Calculated properties

ferroelectric orthorhombic hafnium(IV) oxide, hafnium-site yttrium neighboring an oxygen vacancy defect (Y$_{\mathrm{Hf}}$–Vac$_{\mathrm{O}}$), charge 0, spin 1/2, on the O site with 3 Hf at a mean 2.10 Å, about C1 symmetry, nucleus: Hf with 6 O at 2.03 to 2.20 Å, with the most spin by PBEsol on HSE06 geometries (remark: hardly checked against measurements for such a metal; the electron may be partly the host's own; the orbital term is left out, and may be large; the isotropic part lacks core polarization) -> ¹⁷⁷Hf isotropic hyperfine parameter a$_{iso}$ 146 MHz, dipolar ¹⁷⁷Hf hyperfine coupling constant T (A∥ = a$_{iso}$ + 2T) 10.8 MHz